As1 Ru1 V1 (Pnma, orthorhombic) by DFT-PBEsol => formation energy -0.34 eV atom⁻¹
Be1 Ir1 Mn2 Pd2 (P4/mmm, tetragonal) by DFT (r2SCAN) => formation energy -0.43 eV atom⁻¹
Cs1 Cu1 Ge1 S4 (P42/mnm, tetragonal) by DFT (r2SCAN) => formation energy -0.63 eV atom⁻¹
Bi2ZnTiO6 (P1) by r2SCAN+D4 => formation energy -1.95 eV atom⁻¹
Au1 Cu1 O5 V1 (C2/m, monoclinic) by r2SCAN+U => formation energy -1.26 eV atom⁻¹
Cu1 La2 O6 Ti1 (C2/c, monoclinic) by hybrid DFT (HSE06) => formation energy -2.90 eV atom⁻¹
Mg3RhO6 (Ia-3) by DFT (r2SCAN) => formation energy -1.94 eV atom⁻¹
B1 O6 Pd1 Ta1 (P2/m, monoclinic) by DFT (r2SCAN) => formation energy -2.02 eV atom⁻¹